Calculated properties

At the GGA-PBE level, a nanosheet of Cl2IP3Zn6 (remark: doubtful) shows an electron affinity of 3.43 eV.
According to HSE06@PBE, the neutral V(Se) defect in a sheet of GaSe (36-atom host supercell) (remark: doubtful: differences from other cells or methods may come from unequal k-meshes, smearings or other settings) has an electron affinity of 4.50 eV.
At the GGA-PBEsol level, a (010)-oriented Ge3SSeTe surface (Cm) (6.0 Å thick layer) shows an electron affinity of 4.42 eV.
According to LDA, a (11-20)-oriented ordered PbS0.8Se0.2 surface (R-3m) (4.2 Å thick layer) has an electron affinity of 3.26 eV.
At the GGA-PBE level, a (11-20)-oriented AgF2H surface (R-3m) (5.6 Å thick layer) shows an electron affinity of 3.83 eV.
According to r²SCAN+D3(BJ)-ATM, a (010)-oriented NbO8Sc2Ta surface (Cmmm) (10.4 Å thick layer) has an electron affinity of 4.84 eV.
At the PBE+D3(BJ) level, a sheet of BiSbTe3 (P2/m) (2 layers) shows an electron affinity of 4.34 eV.
At the PBE+D4 level, a (11-20)-oriented BaCa2S3 surface (P-3m1) (8.3 Å thick layer) shows an electron affinity of 2.10 eV.
At the LDA level, a (110) slab of hafnon (HfO4Si) (9.2 Å thick layer) shows an electron affinity of 3.68 eV.
At the r²SCAN level, a nanosheet of r-BN (4 monolayers) (remark: doubtful) shows an electron affinity of 1.49 eV. Experiment gives BN (cubic, F-43m) an electron affinity of -0.3 eV.
At the r²SCAN level, a (110)-oriented CrMgO4 surface (I4_1/amd) (7.0 Å thick layer) (remark: doubtful) shows an electron affinity of 5.93 eV.
According to HSE06@PBE, a nanosheet of AsBi2SbSeTe5 (Pm) (1L) has an electron affinity of 4.27 eV.
According to GGA-PBEsol, a (100)-oriented ordered Hf0.5Ti0.5O2 surface (C2/m) (15.1 Å thick layer) has an electron affinity of 3.83 eV.
At the revTPSS level, a (001)-oriented cubic ClCsO4 surface (8.1 Å thick layer) shows an electron affinity of 1.10 eV.
According to r²SCAN+D3(BJ)-ATM, a (010)-oriented LaO4Ta surface (P2/c) (11.3 Å thick layer) has an electron affinity of 2.62 eV.
At the GGA-PBEsol level, a (100)-oriented alpha-CsF2H surface (I4/mcm) (12.2 Å thick layer) shows an electron affinity of 1.15 eV.
According to TPSS, a (110)-oriented K2O7Zn6 surface (P4_2/mnm) (7.7 Å thick layer) has an electron affinity of 3.20 eV.
According to LDA, a (10-10)-oriented AlInS3 surface (P6_3/mmc) (13.5 Å thick layer) has an electron affinity of 4.96 eV.
According to GGA-PBE, a (100)-oriented O2Zr surface (P4_2/nmc) (16.3 Å thick layer) has an electron affinity of 2.25 eV. In the lab, O2Zr (phase not stated) shows an electron affinity of 2.07 eV.
According to HSE06@PBE, a (010)-oriented Si5Sn surface (Imm2) (slab thickness 11.9 Å, H-passivated) has an electron affinity of 3.39 eV.
According to LDA, a (001)-oriented CaF4Zn surface (I4_1/a) (8.2 Å thick layer) has an electron affinity of 3.15 eV.
At the rSCAN level, the (100) surface of Te5Se (P2) (11.6 Å film) shows an electron affinity of 4.82 eV.
At the HSE06@PBE level, a (110)-oriented ZB InP surface (12.5 Å thick layer) shows an electron affinity of 3.81 eV. In experiments on it, the electron affinity is 4.38 eV (single crystal, (110) face, photoelectric threshold minus gap).
According to HSE06@PBE, a (11-20)-oriented CuPt-ordered Ga0.5Al0.5As surface (R3m) (6.0 Å thick layer) has an electron affinity of 4.71 eV.